Calculations on F7GaPb (space group Imma) with G0W0@r²SCAN yield a quasi-particle gap from single-shot GW of 7.05 eV.

With G0W0@r²SCAN, we obtain for AlFO4Sr3 (space group I4/mcm) a quasi-particle gap from single-shot GW of 7.11 eV.

Calculations on KNaGa2Ti4O12 (space group P21/m) with G0W0@r²SCAN yield a quasi-particle gap from single-shot GW of 5.37 eV.

With G0W0@r²SCAN, we obtain for yttrium zirconate (space group Fd-3m) a quasi-particle gap from single-shot GW of 4.91 eV.

Calculations on BaP4Si3Zn (space group P2_1/m) with G0W0@r²SCAN yield a quasi-particle gap from single-shot GW of 1.46 eV.

Calculations on InMoNbO7 (space group P2_1/m) with G0W0@r²SCAN yield a quasi-particle gap from single-shot GW of 3.08 eV.

Calculations on BaO4Ra (space group C2/m) with G0W0@r²SCAN yield a quasi-particle gap from single-shot GW of 4.82 eV.

Calculations on F36Na6Nb5Sb (space group P1) with G0W0@r²SCAN yield a quasi-particle gap from single-shot GW of 10.23 eV.